Simulation summary

SevenNet-l3i5 (machine-learned potential) run on Au-In-Sn compound Au2In3Sn (R-3m) finished: formation energy = -0.22 eV per atom
r2SCAN+rVV10 run on tantalum tungsten carbide (TaWC) (P3m1) finished: formation energy = -0.40 eV per atom